{"compound": "PbCdTe2", "space_group": "P3m1", "method": "HSE06", "computed bandgap energy [eV]": 0.87}